DFT results

TiF₂ adsorbed on the (131) surface of C54-phase TiSi₂ with mixed Si/Ti termination (lattice parameters a < b < c)
functional: rev-vdW-DF2
closest Ti(ads)–Si(surf) contact: 2.50 angstrom
shortest Ti(adsorbate)–Ti(surface) bond length: 2.85 angstrom
closest F(ads)–Ti(surf) contact: 2.03 angstrom
longest titanium-fluorine bond length in the adsorbate: 1.96 angstrom